At the PET-OMAD-S (machine-learned potential) level, Y2Ir2In (Immm) shows a Hill-averaged shear modulus G$_{H}$ of 41.83 GPa, an aggregate Young's modulus Y (VRH) of 112.2 GPa, a Hill-averaged Poisson ratio of 0.341, a v$_{L}$ (polycrystal) of 4.022 km s⁻¹, an aggregate shear-wave velocity V$_{S}$ of 1.976 km s⁻¹ and a Debye temperature from elastic constants of 239.5 K.

At the r2SCAN+rVV10 level, PbMg$_{5}$Se$_{6}$ (C2/m) shows a m$_{e}$* of 0.41 m_0.